Calculated properties

compound; space group; case; theory; remark; result
monoclinic InGa₆As₆Sb; Cm, monoclinic; neutral Ga vacancy defect (site 3 of 6), 42-atom cell; HSEsol; -; theoretical E_LUMO − E_HOMO 0.000 eV
rhombohedral CsCdN₃O₆; R3, rhombohedral; N-site S, 8.33% S; LDA; -; theoretical E_LUMO − E_HOMO 0.584 eV
monoclinic Ga₄Al₄N₇P; Cm, monoclinic; neutral N vacancy defect (site 7 of 7), 32-atom cell; PBEsol; -; theoretical E_LUMO − E_HOMO 0.000 eV
Sr3Mn2O7; I4/mmm; neutral Mn vacancy, 48-atom cell; CAM-B3LYP; not the ground state; "theoretical E_LUMO − E_HOMO 3.268 eV; net magnetic moment of the simulation cell (spin only) 17 Bohr magnetons; largest atomic spin magnetic moment 2.805 Bohr magnetons"
monoclinic Y₃RuI₃; P2₁/m, monoclinic; -; HSE06; -; theoretical E_LUMO − E_HOMO 0.162 eV
monoclinic CrHfCN; Cm, monoclinic; neutral C vacancy defect, 32-atom cell; r2SCAN+rVV10; -; theoretical E_LUMO − E_HOMO 0.000 eV
In3Al3N4P2; P1; neutral N vacancy (next to 1 Al), 24-atom cell; MN15-L; -; theoretical E_LUMO − E_HOMO 0.000 eV
orthorhombic ordered BaSe₀.₂₅Te₀.₇₅; Pmmm, orthorhombic; Te-site As (site 2 of 2), 1 in 12; GW (G0W0@r2SCAN); -; theoretical E_LUMO − E_HOMO 1.081 eV